First-principles data

r2SCAN predicts that a chemically disordered alloy of Sr₀.₇₅Ca₀.₂₅SiO₃ (#2) has a ΔE_f of -3.25 eV per atom. r2SCAN+rVV10 predicts that a chemically disordered alloy of LaP₀.₂₄₄Sb₀.₇₅₆ (#225) has a ΔE_f of -1.56 eV per atom. r2SCAN+rVV10 gives a random alloy of SnS0.375Se0.625 (Pnma) a ΔE_f of -0.49 eV per atom. r2SCAN gives Al₃InP₄ (#215) a ΔE_f of -0.64 eV per atom. r2SCAN predicts that lacunar spinel Nb₄GaSe₈ has a ΔE_f of -0.97 eV per atom. r2SCAN predicts that Ca₅B₃O₉F (#8) has a ΔE_f of -3.23 eV per atom. r2SCAN+rVV10 gives Zn₄TeSe₃ (#215) a ΔE_f of -0.73 eV per atom. r2SCAN+rVV10 predicts that InGeS3 (P-31m) has a ΔE_f of -0.57 eV per atom. r2SCAN gives a random alloy of AgGa0.733In0.267O2 (R-3m) a ΔE_f of -1.36 eV per atom. r2SCAN+rVV10 gives In3Te4 (R-3m) a ΔE_f of -0.40 eV per atom. r2SCAN gives a random alloy of CuAl0.357B0.643Se2 (I-42d) a ΔE_f of -0.36 eV per atom. r2SCAN+U predicts that a random alloy of CaMo0.75Fe0.25O3 (Pnma) (remark: One of its two starts of the spins gave no result, and may have been far lower, so its energies are only upper limits) has a ΔE_f of -2.59 eV per atom. r2SCAN predicts that a chemically disordered alloy of SrCr₀.₇₅Mo₀.₂₅O₄ (#88) has a ΔE_f of -2.59 eV per atom. r2SCAN predicts that a random alloy of Al0.938Mo0.062P (F-43m) has a ΔE_f of -0.65 eV per atom. r2SCAN gives a chemically disordered alloy of Ba₀.₇₅Sr₀.₂₅Bi₂Ta₂O₉ (#139) (remark: The cell didn't keep the structure that is given, since the atoms of one kind of site moved 0.51 Å together, so its values are those of a distorted form) a ΔE_f of -2.58 eV per atom. r2SCAN gives a chemically disordered alloy of Ru₀.₂₅Zr₀.₇₅O₂ (#14) a ΔE_f of -3.02 eV per atom.